DFT results

intermetallic Ti₂WNi [Fm-3m, No. 225] by MS-B86bl -> D(E) averaged from about 0.2 eV below to about 0.2 eV above E_F 0.462 states/eV per atom, ⟨v_F⟩ 3.116 10⁵ m/s
intermetallic W₂NiPt [Pmmm, No. 47] by r2SCAN meta-GGA -> D(E) averaged from about 0.2 eV below to about 0.2 eV above E_F 0.721 states/eV per atom, ⟨v_F⟩ 3.803 10⁵ m/s, direction-averaged ω_p 5.214 eV, ρ × λ (directional average) 9.642 10⁻¹⁶ Ω m²
W3N [P6322] by DFT (PBEsol) -> D(E) averaged from about 0.2 eV below to about 0.2 eV above E_F 0.526 states/eV per atom
intermetallic Sc₃Ru₂Au [P4/mmm, No. 123] by DFT-LDA -> D(E) averaged from about 0.2 eV below to about 0.2 eV above E_F 0.404 states/eV per atom
CPbSiSn [R3m, No. 160] by DFT-LDA -> D(E) averaged from about 0.2 eV below to about 0.2 eV above E_F 0.288 states/eV per atom, ⟨v_F⟩ 9.058 10⁵ m/s, Hill shear modulus 14.66 GPa, Hill-averaged Young's modulus 40.69 GPa, second-order elastic constant C11 124.2 GPa, second-order elastic constant C12 52.36 GPa
intermetallic Sr₂Y [R-3m, No. 166] by OFR2 -> D(E) averaged from about 0.2 eV below to about 0.2 eV above E_F 2.212 states/eV per atom, ⟨v_F⟩ 1.649 10⁵ m/s
TaNbAl6 [P4/mmm] by DFT (PBEsol) -> D(E) averaged from about 0.2 eV below to about 0.2 eV above E_F 0.784 states/eV per atom
tin germanide (SnGe₄) [R3m, No. 160], +1.6% strain applied along the [0001] axis by DFT (PBEsol) -> D(E) averaged from about 0.2 eV below to about 0.2 eV above E_F 0.065 states/eV per atom, ΔE vs. the undeformed cell 2.207 meV atom⁻¹, uniaxial tensile stress (negative in compression) 1.686 GPa
ScTaMo4 [F-43m] by WC -> D(E) averaged from about 0.2 eV below to about 0.2 eV above E_F 0.508 states/eV per atom
tin germanide (SnGe) [P-6m2, No. 187], +0.75% strain applied along the [0001] axis by HISS -> D(E) averaged from about 0.2 eV below to about 0.2 eV above E_F 0.009 states/eV per atom
yttrium silver oxide (Y₂AgO₂) [I4/mmm, No. 139] by r2SCAN+D3(BJ) -> D(E) averaged from about 0.2 eV below to about 0.2 eV above E_F 0.177 states/eV per atom
nickel zinc carbide (Ni₃ZnC) [Pm-3m, No. 221] by r2SCAN meta-GGA -> D(E) averaged from about 0.2 eV below to about 0.2 eV above E_F 0.912 states/eV per atom
barium cadmium copper arsenide (BaCdCuAs₂) [I-4m2, No. 119] by HSE06 hybrid DFT -> D(E) averaged from about 0.2 eV below to about 0.2 eV above E_F 0.370 states/eV per atom, Hill shear modulus 20.52 GPa, Hill-averaged Young's modulus 54.52 GPa, second-order elastic constant C11 96.99 GPa, second-order elastic constant C12 31.82 GPa, second-order elastic constant C13 42.24 GPa
hafnium gallium antimonide (Hf₂GaSb₃) [P-4m2, No. 115], pressure: 6 GPa by TPSS -> D(E) averaged from about 0.2 eV below to about 0.2 eV above E_F 0.344 states/eV per atom
L12 MnPt₃ [Pm-3m, No. 221], -1% isotropic strain within the (111) plane by SCAN -> D(E) averaged from about 0.2 eV below to about 0.2 eV above E_F 0.623 states/eV per atom, ⟨v_F⟩ 5.128 10⁵ m/s, spin polarisation near the Fermi level 30.65 %, maximum site-projected spin moment 3.987 μ_B, ΔE vs. the undeformed cell 4.426 meV atom⁻¹, direction-averaged in-plane stress σ_ip (positive for tension) -4.886 GPa [observed: unstrained MnPt3 (Cu3Au type, Pm-3m): ordered moment 3.6 μB (for Mn, 77 K, neutron diffraction and magnetization)]
C₂GeSi₂Sn [I-4m2, No. 119] by r2SCAN meta-GGA -> D(E) averaged from about 0.2 eV below to about 0.2 eV above E_F 0.079 states/eV per atom
tungsten vanadium nitride (WV₃N₄) [P3m1, No. 156] by r2SCAN meta-GGA -> D(E) averaged from about 0.2 eV below to about 0.2 eV above E_F 0.594 states/eV per atom
Sc3Cu2Zn3 [P-62m] by r2SCAN+SOC -> D(E) averaged from about 0.2 eV below to about 0.2 eV above E_F 0.770 states/eV per atom
3R-niobium disulfide [R3m, No. 160] by GFN1-xTB (tight binding) (remark: doubtful: it relaxed to a cell whose proportions differ from the given one's by over 8%) -> D(E) averaged from about 0.2 eV below to about 0.2 eV above E_F 1.407 states/eV per atom, ⟨v_F⟩ 1.156 10⁵ m/s
zinc iron antimonide (ZnFeSb) [P4/nmm, No. 129] by PBEsol+SOC -> D(E) averaged from about 0.2 eV below to about 0.2 eV above E_F 0.716 states/eV per atom
intermetallic BaPdZn₂ [R-3m, No. 166], +1.2% isotropic strain within the (0001) plane by optB88-vdW -> D(E) averaged from about 0.2 eV below to about 0.2 eV above E_F 0.582 states/eV per atom, ⟨v_F⟩ 5.089 10⁵ m/s, ΔE vs. the undeformed cell 2.209 meV atom⁻¹, direction-averaged in-plane stress σ_ip (positive for tension) 1.740 GPa
intermetallic Co₅Pd [P-3m1, No. 164], pressure: 10 GPa by DFT-LDA -> D(E) averaged from about 0.2 eV below to about 0.2 eV above E_F 1.123 states/eV per atom, spin polarisation near the Fermi level -67.67 %, maximum site-projected spin moment 1.663 μ_B
intermetallic Zr₃NbZn₂ [P4/mmm, No. 123] by r2SCAN meta-GGA -> D(E) averaged from about 0.2 eV below to about 0.2 eV above E_F 0.876 states/eV per atom, direction-averaged ω_p 4.378 eV, basal-plane Drude plasma energy ħω_p 4.988 eV, intraband plasma energy for polarisation parallel to the c axis 2.783 eV, ρ × λ (directional average) 10.66 10⁻¹⁶ Ω m², resistivity–mean free path product in the basal plane 8.318 10⁻¹⁶ Ω m²
In7Sn3 [C2/m] by LDA (VWN) -> D(E) averaged from about 0.2 eV below to about 0.2 eV above E_F 0.485 states/eV per atom